DFT results

1. In3SCl7 (P3m1): DFT-HSE06 calculated band gap 4.0 eV
2. SrCrSn2F8 (Pmmm): r2SCAN+U magnitude of the Cr quadrupole coupling constant 22.0 MHz, frequency of the uppermost Cr NQR line 11.5 MHz, principal component of the electric field gradient at the tin site -9.43 ×10²¹ V/m², Sn quadrupolar asymmetry parameter η_Q 0.89
3. SmZnGa (P63/mmc): DFT-r2SCAN orbital-resolved DOS at E_F for Sm 5d (eV⁻¹ per Sm atom) 0.84, orbital-resolved DOS at E_F for Zn 3d (eV⁻¹ per Zn atom) 0.015, orbital-resolved DOS at E_F for Ga 4s (eV⁻¹ per Ga atom) 0.004, orbital-resolved DOS at E_F for Ga 4p (eV⁻¹ per Ga atom) 0.23
4. LuNi4Cd (F-43m): DFT-r2SCAN modulus of rigidity (G) 72.9 GPa, E-modulus 189 GPa, Poisson's ratio ν 0.30, density 10.6 g cm⁻³, bulk modulus of elasticity 155 GPa, A_U 0.09
5. Rb2Pb4O7 (P-1): r2SCAN shifted to the HSE06 gap calculated energy difference ΔE (absorption onset minus band gap) 0.12 eV, direct absorption onset at α = 10 μm⁻¹ 3.38 eV, 589 nm absorption coefficient due to k-conserving transitions 2.0 per μm, theoretical maximum power conversion efficiency of a 0.5 μm thick solar cell from direct absorption 18.7 %
6. MgRhZn4 (F-43m): DFT-r2SCAN 400–700 nm absorption cross section per volume of a sphere in water in the small-particle limit 11 μm²/μm³, 700–1350 nm absorption cross section per volume of a sphere in water in the small-particle limit 7.7 μm²/μm³
7. Y2Zn3Ga (Pmm2): DFT-r2SCAN ρλ figure of merit along the worst transport axis 19.7 ×10⁻¹⁶ Ω m²
8. LiScPu2S4 (P2/m): DFT-r2SCAN shortest Sc–S distance 2.62 Å, shortest Li–S distance 2.65 Å, shortest Pu–S distance 2.79 Å
9. BaAgZn2 (R-3m): DFT-r2SCAN calculated band gap 0.0 eV
10. Ni6Pd5Pt (Immm): DFT-r2SCAN calculated band gap 0.0 eV
11. BiPoI (P3m1): r2SCAN+rVV10 shifted to the HSE06 gap calculated energy difference ΔE (absorption onset minus band gap) 0.15 eV, direct absorption onset at α = 10 μm⁻¹ 1.89 eV, 589 nm absorption coefficient due to k-conserving transitions 20 per μm, theoretical maximum power conversion efficiency of a 0.5 μm thick solar cell from direct absorption 29.0 %
12. Tl2NiCl2F2 (C2/m): r2SCAN+U+rVV10 number of electrons in occupied 6s states per Tl atom 1.8, occupied Tl 6s band center relative to the valence band maximum -2.59 eV, number of electrons in occupied 6p states per Tl atom 0.6, occupied Tl 6p band center relative to the valence band maximum -2.90 eV, number of electrons in occupied 3d states per Ni atom 8.2, occupied Ni 3d band center relative to the valence band maximum -2.93 eV
13. RbZnPuF6 (Imma): r2SCAN+U Bader partial charge averaged over Rb sites 0.92 e, Bader partial charge averaged over Zn sites 1.51 e, Bader partial charge averaged over Pu sites 2.33 e, Bader partial charge averaged over F sites -0.79 e
14. Sr5CaSe6 (C2/m): r2SCAN+rVV10 44 component of the elastic stiffness tensor in Voigt notation 40.0 GPa, 55 component of the elastic stiffness tensor in Voigt notation 40.1 GPa, 66 component of the elastic stiffness tensor in Voigt notation 31.8 GPa, 15 component of the elastic stiffness tensor in Voigt notation -11.6 GPa, 25 component of the elastic stiffness tensor in Voigt notation 11.5 GPa, 35 component of the elastic stiffness tensor in Voigt notation 0.0 GPa
15. BaAg4Sb3 (P4/mmm): r2SCAN+rVV10 400–700 nm absorption cross section per volume of a sphere in water in the small-particle limit 13 μm²/μm³, 700–1350 nm absorption cross section per volume of a sphere in water in the small-particle limit 8.6 μm²/μm³
16. BaInBi2 (P4/mmm): r2SCAN+rVV10 incompressibility 40 GPa
17. Ba3Mn2O8 (R-3m): r2SCAN+U electron mass m* in the basal (ab) plane 2.4 m_0, effective mass of electrons along the crystallographic c axis 5.9 m_0
18. Ni3ZnSi2 (P6/mmm): DFT-r2SCAN wavelength of the reflectance dip 710 nm, R_min at the reflectivity dip 62 %
19. Th2Fe17 (R-3m): DFT-r2SCAN Bader partial charge averaged over Th sites 1.58 e, Bader partial charge averaged over Fe sites -0.19 e
20. La2PdSi (P21/m): DFT-r2SCAN principal component of the electric field gradient at the palladium site 17.5 ×10²¹ V/m², Pd quadrupolar asymmetry parameter η_Q 0.34, magnitude of the Pd quadrupole coupling constant 279 MHz, frequency of the uppermost Pd NQR line 81.9 MHz, principal component of the electric field gradient at the silicon site 1.30 ×10²¹ V/m², Si quadrupolar asymmetry parameter η_Q 0.65
21. Al2GeSe (I-42d): DFT-HSE06 calculated band gap 1.8 eV
22. Sr2InBi2 (Cmc21): r2SCAN+rVV10 ε_2^inter(0.5 eV) 3.0, ε_2^inter(0.75 eV) 5.2, ε_2^inter(1 eV) 6.8, ε_2^inter(1.25 eV) 6.3, ε_2^inter(1.5 eV) 6.2, ε_2^inter(2 eV) 15
23. Ba2LaCu2NbO8 (I4/mcm): DFT-r2SCAN T_N 200 K, T_MF 350 K, T_CW -296 K, magnon energy bandwidth 399 meV, maximum spin wave speed c_max 130 km s⁻¹
24. MgIn4Sn (P-6m2): DFT-r2SCAN Re(ε) at 633 nm -43, ε_2 at 633 nm 16